First-principles data

[transition-state theory on HSE06-D3(BJ)//r2SCAN+rVV10 with a ωB97M-V cluster correction] α-quartz SiO2(10-10) with 7.6 vicinal silanols per nm², etch step (*O)3Si(OH) + HF(g) → (*O)3SiF + H2O(g) (HF replacing OH), 1.31 nm² cell (remark: r2SCAN+rVV10 missed its lab check on barriers): log10 of the rate of passage through the TS in s⁻¹ per free site from the gas-phase reactant at 1 Torr and 25 °C = -9.2, log10 of the rate of passage through the TS in s⁻¹ per free site from the gas-phase reactant at 1 Torr and 250 °C = -4.3, log10 of the rate of passage through the TS in s⁻¹ per free site from the gas-phase reactant at 1 Torr and 600 °C = -1.7, log10(k/s⁻¹) for barrier crossing from the adsorbed state at 25 °C = -8.5, log10(k/s⁻¹) for barrier crossing from the adsorbed state at 250 °C = 0.5, log10(k/s⁻¹) for barrier crossing from the adsorbed state at 600 °C = 5.3
[transition-state theory on HSE06-D3(BJ)//r2SCAN+rVV10] Si(111) with a full layer of H, one on each top Si atom, etch step (*Si)2SiCl2 + HCl(g) → (*Si)SiCl3 + *SiH (HCl breaking the Si-Si back bond; once the site has reacted with 1 HCl), 1.15 nm² cell (remark: r2SCAN+rVV10 missed its lab check on barriers): lg(r/s⁻¹) per free surface site at 25 °C, starting from the gas at a pressure of 1 Torr = -24.3, lg(r/s⁻¹) per free surface site at 250 °C, starting from the gas at a pressure of 1 Torr = -12.7, lg(r/s⁻¹) per free surface site at 600 °C, starting from the gas at a pressure of 1 Torr = -6.3, log10(k/s⁻¹) from the adsorbed state at 25 °C = -18.8, log10(k/s⁻¹) from the adsorbed state at 250 °C = -5.7